Computed values

At the LDA level, Cs2Te3 in Cmc21 shows a hole mass (harmonic mean over directions) of 0.554 m_e.
According to GW (G0W0 from PBE), Mo$_{2}$SSe$_{3}$ in P3m1 (+2% biaxial (0001) strain at constant perpendicular cell length) has a calculated band gap of 0.87 eV.
At the r²SCAN level, MnKCsF$_{4}$ in I4mm (remark: doubtful: it includes the strain energy of another functional's geometry) shows a formation energy of -2.98 eV per atom.
According to vdW-DF-cx, tantalum carbide (TaC) in P3m1 has a density of states within about 0.2 eV of the Fermi level of 0.684 states/eV per atom.